First-principles data

Compound & Space group & Functional & Mean La–neighbor distance (4 nearest neighbors) [Å] & Mean Y–neighbor distance (4 nearest neighbors) [Å] \\
\hline
Zn$_4$Y$_3$LaCa$_4$ & Cm, No. 8 & DFT-r2SCAN & 3.149 & 3.032 \\